Calculated properties

According to transition-state theory on ωB97M-V//r²SCAN+rVV10, the reaction [C4H9O3P]H* + HfCl4 → [C4H9O3P]HfCl3* + HCl at a full inhibitor layer of butylphosphonic acid (bound by BuPO3H2 + OH* → PC4H10O3* + H2O; 1.4 per nm²), less one molecule per cell, on model native oxide of W: a-WO₃, 4.1 OH nm⁻² (1.46 nm² cell, gas at 10 Pa) (remark: not checked against measurements; one patch of a glass that a learned potential made; with estimated vibrations) has an Arrhenius activation energy at 250 °C, relative to the adsorbed state of 0.43 eV, a log10 of the rate constant from the adsorbed state in s⁻¹ at 250 °C of 8.9, a log10 of the rate constant of the reverse reaction in s⁻¹ at 250 °C of 10.9, an E_a for desorption of the gaseous product (Arrhenius, 250 °C) of 0.31 eV, a log10 of the desorption rate constant of the gaseous product in s⁻¹ at 250 °C of 12.9 and a log10 of the reaction probability per surface collision at 250 °C of 0.0. At the transition-state theory on optB88-vdW//r²SCAN+rVV10 level, tricarbonyl(cycloheptatriene)molybdenum adsorbed on a full inhibitor layer of butylphosphonic acid (bound by BuPO3H2 → PC4H10O3* + ½ H2; 5.4 per nm²) on clean W(110) surface (1.48 nm² cell) (remark: not checked against measurements; with estimated vibrations) shows an activation energy of non-dissociative desorption at 250 °C (Arrhenius) of 0.69 eV, a log10 of the rate constant for non-dissociative desorption in s⁻¹ at 150 °C of 9.6, a log10 of the rate constant for non-dissociative desorption in s⁻¹ at 250 °C of 11.3 and a log10 of the rate constant for non-dissociative desorption in s⁻¹ at 350 °C of 12.3. At the transition-state theory on ωB97M-V//r²SCAN+rVV10 level, the reaction C2H3O2* + H2O → AcOH + OH* at a full inhibitor layer of acetic acid (bound by AcOH + OH* → C2H3O2* + H2O; 4.1 per nm²) on amorphous MoO3 with 4.1 OH per nm² (a model of molybdenum's native oxide) (1.46 nm² cell, gas at 10 Pa) (remark: r2SCAN+rVV10 missed its lab check on layers' densities and losses; an upper limit; from a constrained structure, not a true saddle; one patch of a glass that a learned potential made; with estimated vibrations) shows an Arrhenius activation energy at 250 °C, relative to the adsorbed state of 0.66 eV, a log10 of the rate constant from the adsorbed state in s⁻¹ at 250 °C of 7.5 and a log10 of the reaction probability per surface collision at 250 °C of -4.6. According to transition-state theory on rev-vdW-DF2//r²SCAN+rVV10, the reaction Ru(tmm)(CO)3 → Ru(tmm)(CO)2* + CO (Ru(tmm)(CO)3 = tricarbonyl(trimethylenemethane)ruthenium) at a full inhibitor layer of butylphosphonic acid (bound by BuPO3H2 → PC4H10O3* + H*; 2.8 per nm²) on w-CoO(0001) with a bridging OH density of 5.7 × 10¹⁴ cm⁻² (Co native oxide model) (1.40 nm² cell, gas at 10 Pa) (remark: not checked against measurements; this method nearly closes the oxide's gap; with estimated vibrations) has a log10 of the rate constant from the adsorbed state in s⁻¹ at 250 °C of -9.3. According to transition-state theory on r²SCAN+rVV10, the reaction [C6H6N]* + HfCl4 → Cl* + [C6H6N]HfCl3 at a full inhibitor layer of aniline (bound by aniline + OH* → C6H6N* + H2O; 3.3 per nm²), less one molecule per cell, on (0001)-oriented hexagonal La₂O₃ with a hydroxyl-terminated surface carrying 10.0 OH sites per nm² (1.20 nm² cell, gas at 10 Pa) (remark: not checked against measurements; from a constrained structure, not a true saddle; the constraint may raise the top; the products lie above the transition state; the slab has a lower form; the surface has many forms, and lower ones may exist; with estimated vibrations) has a lg(A/s⁻¹) for the forward reaction of the adsorbed reactant, T = 250 °C of 13.1 and a log10 of the rate constant from the adsorbed state in s⁻¹ at 250 °C of 7.3. At the transition-state theory on optB88-vdW//r²SCAN+rVV10 level, the reaction HfCp(NMe2)3 → Hf(C5H5)(NMe2)2* + NMe2* (HfCp(NMe2)3 = (cyclopentadienyl)tris(dimethylamido)hafnium) on uncovered WC(0001) terminated by W (0.88 nm² cell, gas at 10 Pa) (remark: r2SCAN+rVV10 missed its lab check on sticking probabilities; crowded by its periodic images; with estimated vibrations) shows a log10 of the rate constant from the adsorbed state in s⁻¹ at 250 °C of 4.1. At the transition-state theory on HSE06-D3(BJ)//r²SCAN+rVV10 level, the reaction O-H* + MoO2(acac)2 → O-MoO2(acac)* + Hacac (MoO2(acac)2 = bis(acetylacetonato)dioxomolybdenum) at a full inhibitor layer of acetylacetone (enol) (bound by Hacac + OH* → C5H7O2* + H2O; 3.6 per nm²) on a-Al₂O₃ (7.2 OH/nm²) (1.11 nm² cell, gas at 10 Pa) (remark: not checked against measurements; one patch of a glass that a learned potential made; the slab has a lower form; with estimated vibrations) shows a log10 of the rate constant of the reverse reaction in s⁻¹ at 250 °C of -8.3 and a log10 of the reaction probability per surface collision at 250 °C of -27.0. According to HSE06-D3(BJ)//r²SCAN+rVV10, the reaction O-H* + SiH(NMe2)3 → O-SiH(NMe2)2* + HNMe2 (SiH(NMe2)3 = tris(dimethylamino)silane) at a full inhibitor layer of (dimethylamino)trimethylsilane (bound by SiMe3(NMe2) + H* → SiC3H9* + C2H7N; 0.7 per nm²) on methylated amorphous SiO2 (a model of SiOCH), with 2.8 Si-CH3 and 1.4 OH per nm² (1.45 nm² cell) (remark: not checked against measurements; one patch of a glass that a learned potential made; the slab may have a lower form) has an energy of the transition state with respect to the separated reactants of 1.33 eV, a barrier height measured from the adsorbed state of 2.17 eV, a ΔE_TS = E_TS(with inhibitor) − E_TS(without inhibitor), best site on each surface of 1.72 eV, an adsorbed-product state energy with respect to the isolated reactants of -0.67 eV and a reaction energy from the separated reactants to the separated products of -0.41 eV. According to transition-state theory on HSE06-D3(BJ)//r²SCAN+rVV10, the reaction C2H2N3* + H2O → triazole + OH* at a full inhibitor layer of 1,2,4-triazole (bound by triazole + NH2* → C2H2N3* + NH3; 3.4 per nm²) on amorphous Si3N4 with 4.3 NH2 and 4.3 NH per nm² (1.16 nm² cell, gas at 10 Pa) (remark: r2SCAN+rVV10 missed its lab check on layers' densities and losses; a higher saddle may lie on the way; a lower path may exist; its edge-sharing tetrahedra may be unusually reactive; one patch of a glass that a learned potential made; the slab has a lower form) has an Arrhenius activation energy at 250 °C, relative to the adsorbed state of 2.34 eV, a log10 of the rate constant from the adsorbed state in s⁻¹ at 250 °C of -10.5, a log10 of the rate constant of the reverse reaction in s⁻¹ at 250 °C of -16.6 and a log10 of the reaction probability per surface collision at 250 °C of -21.6. At the transition-state theory on rev-vdW-DF2//r²SCAN+rVV10 level, bis(cyclopentadienyl)ruthenium adsorbed on bare Ir(111) (1.02 nm² cell) (remark: this method missed its lab check on desorption; crowded by its periodic images; the adsorbed molecule has a nearly broken bond) shows an activation energy of non-dissociative desorption at 250 °C (Arrhenius) of 2.02 eV, a log10 of the rate constant for non-dissociative desorption in s⁻¹ at 150 °C of -5.8, a log10 of the rate constant for non-dissociative desorption in s⁻¹ at 250 °C of -1.2, a log10 of the rate constant for non-dissociative desorption in s⁻¹ at 350 °C of 1.9 and a log10 of the rate constant for non-dissociative desorption in s⁻¹ at 450 °C of 4.1. According to rev-vdW-DF2//r²SCAN+rVV10, the reaction HfCp(OMe)3 → Hf(C5H5)(OMe)2* + OMe* (HfCp(OMe)3 = (cyclopentadienyl)trimethoxohafnium) on clean C54-TiSi₂(001) surface (1.57 nm² cell) (remark: not checked against measurements; other bonds change too; the slab has a lower form) has an adsorbed-product state energy with respect to the isolated reactants of -3.29 eV. According to transition-state theory on optB88-vdW//r²SCAN+rVV10, the reaction Ru(tmm)(CO)3 → Ru(tmm)(CO)2* + CO* (Ru(tmm)(CO)3 = tricarbonyl(trimethylenemethane)ruthenium) at a full inhibitor layer of imidazole (bound by imidazole → C3H3N2* + ½ H2; 4.4 per nm²), less one molecule per cell, on bare Ru(0001) (1.57 nm² cell, gas at 10 Pa) (remark: not checked against measurements; from a constrained structure, not a true saddle; the inhibitors move aside, over an unknown barrier; the top may be a constrained point on the way into the layer; with estimated vibrations) has a log10 of the rate constant from the adsorbed state in s⁻¹ at 250 °C of 3.9. According to transition-state theory on optB88-vdW//r²SCAN+rVV10, the reaction MoO2Cl2 → MoO2Cl* + Cl* (opening one of the surface's Si-Si bonds) on H-passivated Si(100)-2×1 with each dimer atom bonded to one H (1.18 nm² cell, gas at 10 Pa) (remark: r2SCAN+rVV10 missed its lab check on sticking probabilities; a lower path may exist; a lower, reacted state exists; a spin crossing wasn't calculated; other bonds change too; with estimated vibrations) has a log10 of the rate constant from the adsorbed state in s⁻¹ at 250 °C of 0.3. At the rev-vdW-DF2//r²SCAN+rVV10 level, the reaction HfCl4 → HfCl3* + Cl* at a full inhibitor layer of (dimethylamino)trimethylsilane (bound by SiMe3(NMe2) → SiC3H9* + C2H6N*; 1.1 per nm²), less one molecule per cell, on Mo(110) with a (2×1) overlayer of 0.5 ML O in threefold hollow sites (1.82 nm² cell) (remark: not checked against measurements) shows an adsorbed-product state energy with respect to the isolated reactants of -2.42 eV. According to optB88-vdW//r²SCAN+rVV10, the reaction RuCpEt(CO)2 → C9H9O2Ru* + H* (by C-H scission, with the H going to the surface's N; RuCpEt(CO)2 = dicarbonyl(cyclopentadienyl)(ethyl)ruthenium) on distorted cubic TaN(100), bare (1.54 nm² cell) (remark: not checked against measurements; a structure isn't fully relaxed; its electronic state is in doubt; the ideal slab's distortion is peculiar to this cell) has a ΔE_r for forming the adsorbed products from the non-interacting reactants, with the surface annealed of -1.91 eV. At the transition-state theory on rev-vdW-DF2//r²SCAN+rVV10 level, MoCl5 adsorbed on a full inhibitor layer of butanethiol (bound by BuSH → C4H9S* + ½ H2; 7.0 per nm²), less one molecule per cell, on clean Rh(111) surface (0.99 nm² cell, gas at 10 Pa) (remark: not checked against measurements; each molecule is taken to wait as the bound ion; its electronic state is in doubt; r2SCAN+rVV10's magnetism here may be an artefact; the adsorbed precursor is ionized, so this holds only at about one per cell; the reference layer relaxed to a lower form; with estimated vibrations) shows a common logarithm of the fraction of sites occupied by the intact molecule at equilibrium at 400 °C, disregarding reactions of -4.9.